According to r2SCAN, PbSi₃ [Fmm2, no. 42] has a cell volume per atom of 25.7 Å³ per atom.
At the BLYP level, VNi2Si2 [I4/mmm] shows a cell volume per atom of 13.2 Å³ per atom.
At the HSE06 level, NbTiGe [I4/mmm] shows a cell volume per atom of 16.2 Å³ per atom.
At the SevenNet-0 (machine-learned potential) level, GaCu₂Ti [F4̄3m, no. 216] shows a cell volume per atom of 13.9 Å³ per atom.